r2SCAN run on cubic Sc4Pt7Ga6 (space group Im-3m, #229) (remark: metallic, and in good metals electrons carry most of the heat) finished: K/G = 1.80, longitudinal sound velocity = 4.88 km/s, transverse sound velocity = 2.76 km/s, average speed of sound = 3.07 km/s, Debye temperature θ_D = 359 K, theoretical minimum κ_L = 0.90 W m⁻¹ K⁻¹
r2SCAN run on NdHg2 (space group P6/mmm) (remark: metallic, and in good metals electrons carry most of the heat) finished: K/G = 2.22, longitudinal sound velocity = 2.97 km/s, transverse sound velocity = 1.58 km/s, average speed of sound = 1.76 km/s, Debye temperature θ_D = 179 K, theoretical minimum κ_L = 0.40 W m⁻¹ K⁻¹
r2SCAN run on orthorhombic Sc5As2Se2 (space group Cmce, #64) (remark: metallic, and in good metals electrons carry most of the heat) finished: K/G = 1.89, longitudinal sound velocity = 5.25 km/s, transverse sound velocity = 2.92 km/s, average speed of sound = 3.26 km/s, Debye temperature θ_D = 359 K, theoretical minimum κ_L = 0.85 W m⁻¹ K⁻¹
r2SCAN run on Ti4SiPN2 (space group P-6m2) (remark: metallic, and in good metals electrons carry most of the heat) finished: K/G = 1.63, longitudinal sound velocity = 8.64 km/s, transverse sound velocity = 5.02 km/s, average speed of sound = 5.57 km/s, Debye temperature θ_D = 720 K, theoretical minimum κ_L = 2.0 W m⁻¹ K⁻¹
r2SCAN run on Mo2Ir3Zn (space group P4/mmm) (remark: metallic, and in good metals electrons carry most of the heat) finished: K/G = 1.87, longitudinal sound velocity = 5.51 km/s, transverse sound velocity = 3.08 km/s, average speed of sound = 3.43 km/s, Debye temperature θ_D = 419 K, theoretical minimum κ_L = 1.1 W m⁻¹ K⁻¹
r2SCAN run on cubic Ni2CuSi (space group Fm-3m, #225) (remark: metallic, and in good metals electrons carry most of the heat) finished: K/G = 5.59, longitudinal sound velocity = 5.78 km/s, transverse sound velocity = 2.20 km/s, average speed of sound = 2.49 km/s, Debye temperature θ_D = 336 K, theoretical minimum κ_L = 1.2 W m⁻¹ K⁻¹
r2SCAN run on orthorhombic TaRh6In5 (space group Cmmm, #65) (remark: metallic, and in good metals electrons carry most of the heat) finished: K/G = 2.57, longitudinal sound velocity = 4.82 km/s, transverse sound velocity = 2.44 km/s, average speed of sound = 2.74 km/s, Debye temperature θ_D = 321 K, theoretical minimum κ_L = 0.84 W m⁻¹ K⁻¹
r2SCAN run on monoclinic Ca2Au2ZnIn3 (space group Cm, #8) (remark: metallic, and in good metals electrons carry most of the heat) finished: K/G = 2.01, longitudinal sound velocity = 3.69 km/s, transverse sound velocity = 2.02 km/s, average speed of sound = 2.25 km/s, Debye temperature θ_D = 237 K, theoretical minimum κ_L = 0.54 W m⁻¹ K⁻¹